Within N12, Cs2Rb3KAt6 (Cm, No. 8) is found to have a formation energy of -1.43 eV per atom.
Rh3Al (Pm-3m, No. 221) (constrained to the Rh3Ga lattice) was studied in HSE, where its density of states within about 0.2 eV of the Fermi level equals 0.545 states/eV per atom and its mean Fermi velocity equals 5.091 10⁵ m/s.
Ca4SSe3 (Cmmm) (-3.6% biaxial strain in the (001) plane, other dimensions held) was studied in DD-RSH-CAM, where its calculated band gap equals 3.33 eV.
Ti3PtN (Pmmm, No. 47) was studied in GGA-PBEsol, where its volume equals 13.3 Å³ per atom.
Within HSE, BaB2SiTe6 (P1, No. 1) (constrained to the BaB2SiSe6 lattice) is found to have a lowest optical phonon at the zone centre (negative if imaginary) of 62.50 cm⁻¹.
Within PET-OMat-S (machine-learned potential), CsGeAs (P3m1, No. 156) (remark: without LO-TO splitting) is found to have a highest zone-center phonon of 211 cm⁻¹.
BaPtSnGe2 (I4mm, No. 107) was studied in WC, where its density of states within about 0.2 eV of the Fermi level equals 0.370 states/eV per atom.
elpasolite Cs2NaLuBr6 (Fm-3m, No. 225) was studied in GGA-PBEsol, where its mean electronic relative permittivity equals 3.208, its long-wavelength refractive index (mean over directions) equals 1.791 and its birefringence (extraordinary less ordinary index) equals 0.000.
Within PET-MAD-S 1.6 (machine-learned potential), Fr2Na3Br2Cl3 (Cm, No. 8) is found to have a volume of 33.3 Å³ per atom.
TiTeS2 (Pmn2_1, No. 31) was studied in HSE06+D3(BJ), where its formation energy equals -1.07 eV per atom.
Within HSE06+D3, AtCl3 (Cmc2_1, No. 36) (remark: doubtful: it relaxed to a cell whose proportions differ from the given one's by over 8%) is found to have a volume of 34.3 Å³ per atom.
Within vdW-DF-C09, TaAg2 (Cmcm, No. 63) is found to have a density of states within about 0.2 eV of the Fermi level of 0.649 states/eV per atom.